{"formula": "A15 PdTi₃", "xc": "r2SCAN", "formation energy per atom [eV per atom]": -0.4}